{"formula": "I4/mmm NbPd3(001) on P-3m1 CaMg2N2(10-11)", "xc": "r2SCAN+rVV10", "shortest interatomic distance across the interface [Å]": 1.89, "interface dipole Δ [eV]": 2.84}
{"formula": "P4/mmm FePt(001) on C2/m Ga2O3(100)", "xc": "r2SCAN+rVV10", "shortest interatomic distance across the interface [Å]": 2.03, "interface dipole Δ [eV]": 0.620}
{"formula": "rutile IrO2 (110)/tetragonal PbClF (001)", "xc": "r2SCAN+rVV10", "shortest interatomic distance across the interface [Å]": 2.39, "interface dipole Δ [eV]": 0.400}
{"formula": "tetragonal TaMoN (001)/defect chalcopyrite ZnAl2Te4 (100)", "xc": "r2SCAN+rVV10", "shortest interatomic distance across the interface [Å]": 2.83, "interface dipole Δ [eV]": -2.68}
{"formula": "Fm-3m Al(110) on R-3m KNdTe2(10-14)", "xc": "r2SCAN+rVV10", "shortest interatomic distance across the interface [Å]": 2.71, "interface dipole Δ [eV]": 0.568}
{"formula": "cubic Ni3Ge (100)/trigonal PtS2 (0001)", "xc": "r2SCAN+rVV10", "shortest interatomic distance across the interface [Å]": 2.07, "interface dipole Δ [eV]": -0.395}
{"formula": "trigonal MgBr2 (0001)/cubic Si (111), coincidence cell 2", "xc": "r2SCAN+rVV10", "shortest interatomic distance across the interface [Å]": 3.60}
{"formula": "Fm-3m Au(110) on P63/mmc CaIn2P2(10-10)", "xc": "r2SCAN+rVV10", "shortest interatomic distance across the interface [Å]": 2.47, "interface dipole Δ [eV]": 1.40}
{"formula": "fluorite-type NiSi2 (111)/cubic CaF2 (111)", "xc": "r2SCAN+rVV10", "shortest interatomic distance across the interface [Å]": 2.24, "interface dipole Δ [eV]": 1.95}
{"formula": "Pnma NiGe(001) on P63mc AlN(11-20)", "xc": "r2SCAN+rVV10", "shortest interatomic distance across the interface [Å]": 1.94, "interface dipole Δ [eV]": 0.601}
{"formula": "fcc Cu (111)/4H-CdBr2 (0001) [4H polytype]", "xc": "r2SCAN+rVV10", "shortest interatomic distance across the interface [Å]": 2.87, "interface dipole Δ [eV]": 0.567}
{"formula": "rhombohedral Bi (01-12)/orthorhombic P2O5 (100)", "xc": "r2SCAN+rVV10", "shortest interatomic distance across the interface [Å]": 3.09, "interface dipole Δ [eV]": 0.0141}
{"formula": "fcc Au (111)/cubic SrTe (100)", "xc": "r2SCAN+rVV10", "shortest interatomic distance across the interface [Å]": 2.86, "interface dipole Δ [eV]": 1.86}
{"formula": "P4/nmm InBi(001) on Pm-3m Ca3PN(100)", "xc": "r2SCAN+rVV10", "shortest interatomic distance across the interface [Å]": 2.22, "interface dipole Δ [eV]": 1.78}
{"formula": "cubic TiN (100)/tetragonal FeGa3 (001)", "xc": "r2SCAN+rVV10", "shortest interatomic distance across the interface [Å]": 2.01, "interface dipole Δ [eV]": -1.20}
{"formula": "orthorhombic SrSn (010)/monoclinic Bi2Se3O10 (11-1)", "xc": "r2SCAN+rVV10", "shortest interatomic distance across the interface [Å]": 2.39, "interface dipole Δ [eV]": -1.91}